Pd replacing Ga in gallium nitride (charge 0, spin 3/2, about C3v symmetry, nucleus: Ga with 4 N at 1.93 to 1.95 Å, 3.21 Å from the atom with the most spin, mean of 6 alike) was studied in r2SCAN on HSE06 geometries, where its quadrupole coupling eQVzz/h of ⁶⁹Ga equals -4.41 MHz and its net spin on the atom (in its Voronoi cell) equals 0.005 electrons. Within r2SCAN on HSE06 geometries, Ca replacing Ga in β-gallium oxide (charge 0, spin 1/2, on the Ga site with 6 O at a mean 2.00 Å, about C1 symmetry, nucleus: Ga with 4 O at 1.81 to 1.91 Å, 1.91 Å from the atom with the most spin) is found to have a quadrupole coupling eQVzz/h of ⁶⁹Ga of 32.6 MHz and a net spin on the atom (in its Voronoi cell) of -0.006 electrons.